{"compound": "La2O2Te", "space_group": "P-3m1, trigonal", "system": "treated as non-magnetic", "method": "r2SCAN", "mass per unit volume [g/cm^3]": 6.41, "atomization energy per atom [eV per atom]": 6.35}
{"compound": "GaNb6Zr3", "space_group": "P4/mmm, tetragonal", "method": "PBE", "mass per unit volume [g/cm^3]": 7.75, "atomization energy per atom [eV per atom]": 6.39, "Fermi-level density of states [per eV per atom]": 1.44}
{"compound": "VLuB4", "space_group": "P6/mmm, hexagonal", "method": "r2SCAN", "mass per unit volume [g/cm^3]": 8.07, "energy above the convex hull of competing phases [meV atom⁻¹]": -15, "atomization energy per atom [eV per atom]": 6.42, "Fermi-level density of states [per eV per atom]": 0.20}
{"compound": "MoVLiCl6", "space_group": "R3, rhombohedral", "method": "r2SCAN+U", "mass per unit volume [g/cm^3]": 3.15}
{"compound": "CsNaAg2F5", "space_group": "P4/mmm", "method": "r2SCAN", "mass per unit volume [g/cm^3]": 5.29, "energy above the convex hull of competing phases [meV atom⁻¹]": 44, "atomization energy per atom [eV per atom]": 3.35, "Fermi-level density of states [per eV per atom]": 0.25}
{"compound": "Ga9Ni11", "space_group": "P4/m, tetragonal", "method": "r2SCAN", "mass per unit volume [g/cm^3]": 8.96, "energy above the convex hull of competing phases [meV atom⁻¹]": 48, "atomization energy per atom [eV per atom]": 4.18, "Fermi-level density of states [per eV per atom]": 0.57}
{"compound": "Pb3Rb4P4S15", "space_group": "P1, triclinic", "method": "r2SCAN", "mass per unit volume [g/cm^3]": 3.51, "energy above the convex hull of competing phases [meV atom⁻¹]": 44, "atomization energy per atom [eV per atom]": 3.45}
{"compound": "Os3WB", "space_group": "P63/mmc, hexagonal", "method": "r2SCAN", "mass per unit volume [g/cm^3]": 19.54, "energy above the convex hull of competing phases [meV atom⁻¹]": 251, "atomization energy per atom [eV per atom]": 7.60, "Fermi-level density of states [per eV per atom]": 0.46}
{"compound": "ordered Rb1.5Na0.5MoO4", "space_group": "P-3m1, trigonal", "method": "r2SCAN", "mass per unit volume [g/cm^3]": 3.88, "energy above the convex hull of competing phases [meV atom⁻¹]": -3, "atomization energy per atom [eV per atom]": 4.93}
{"compound": "wurtz-stannite CdLi2SiS4", "method": "r2SCAN+rVV10", "mass per unit volume [g/cm^3]": 2.88, "energy above the convex hull of competing phases [meV atom⁻¹]": -34, "atomization energy per atom [eV per atom]": 3.85, "lab value": "density 2.88 g/cm³ (orthorhombic, X-ray density)"}
{"compound": "Sr4Cr2Ru2O11", "space_group": "I4mm", "method": "r2SCAN", "mass per unit volume [g/cm^3]": 5.82, "energy above the convex hull of competing phases [meV atom⁻¹]": 85, "atomization energy per atom [eV per atom]": 5.40}
{"compound": "Sc2SbS3Br3", "space_group": "P21/m, monoclinic", "method": "r2SCAN+D4", "mass per unit volume [g/cm^3]": 3.72, "energy above the convex hull of competing phases [meV atom⁻¹]": 43}
{"compound": "MgCl2O8", "space_group": "P-3, trigonal", "method": "r2SCAN", "mass per unit volume [g/cm^3]": 2.50, "energy above the convex hull of competing phases [meV atom⁻¹]": 81, "atomization energy per atom [eV per atom]": 2.99, "lab value": "MgCl2O8 (P21/c): density 2.6 g/cm³ (298 K)"}
{"compound": "NiTa2P", "space_group": "Amm2, orthorhombic", "method": "r2SCAN", "mass per unit volume [g/cm^3]": 13.16, "atomization energy per atom [eV per atom]": 6.72, "Fermi-level density of states [per eV per atom]": 0.391}
{"compound": "Na2RaCdSb2", "space_group": "Pmc21", "method": "PBEsol", "mass per unit volume [g/cm^3]": 5.51, "Fermi-level density of states [per eV per atom]": 0.00}
{"compound": "AlLiKF5", "space_group": "C2/c, monoclinic", "method": "PBE", "mass per unit volume [g/cm^3]": 2.58, "energy above the convex hull of competing phases [meV atom⁻¹]": -1, "atomization energy per atom [eV per atom]": 4.73}
{"compound": "Mg3Sb2", "space_group": "P-3m1", "method": "PBE", "mass per unit volume [g/cm^3]": 3.95, "atomization energy per atom [eV per atom]": 2.35, "lab value": "density 4 g/cm³ (hexagonal)"}
{"compound": "SnTl2Te2", "space_group": "R-3m, rhombohedral", "method": "r2SCAN+rVV10", "mass per unit volume [g/cm^3]": 7.78, "energy above the convex hull of competing phases [meV atom⁻¹]": 20, "atomization energy per atom [eV per atom]": 2.94}
{"compound": "CuYBaSe3", "space_group": "Cmcm, orthorhombic", "method": "r2SCAN", "mass per unit volume [g/cm^3]": 5.62, "energy above the convex hull of competing phases [meV atom⁻¹]": -60, "atomization energy per atom [eV per atom]": 4.79}
{"compound": "KAg2NbSe4", "space_group": "Ama2", "method": "r2SCAN+rVV10", "mass per unit volume [g/cm^3]": 4.75, "energy above the convex hull of competing phases [meV atom⁻¹]": 21, "atomization energy per atom [eV per atom]": 3.84}
{"compound": "Na3As", "space_group": "P63/mmc", "method": "r2SCAN", "mass per unit volume [g/cm^3]": 2.42, "energy above the convex hull of competing phases [meV atom⁻¹]": -255, "atomization energy per atom [eV per atom]": 2.08, "lab value": "density 2.36 g/cm³"}
{"compound": "VNbC2", "space_group": "R-3m, rhombohedral", "method": "PBE", "mass per unit volume [g/cm^3]": 6.86, "energy above the convex hull of competing phases [meV atom⁻¹]": 96, "atomization energy per atom [eV per atom]": 7.47, "Fermi-level density of states [per eV per atom]": 0.43}
{"compound": "VO", "space_group": "Cmcm, orthorhombic", "method": "r2SCAN+U", "mass per unit volume [g/cm^3]": 5.57, "energy above the convex hull of competing phases [meV atom⁻¹]": 34, "lab value": "VO (Fm-3m): density 5.92 g/cm³ (crystal contains vacancies, below X-ray density, mass and volume)"}
{"compound": "WCuCsSe4", "space_group": "I-4, tetragonal", "method": "PBE", "mass per unit volume [g/cm^3]": 5.18, "energy above the convex hull of competing phases [meV atom⁻¹]": -15, "atomization energy per atom [eV per atom]": 3.94}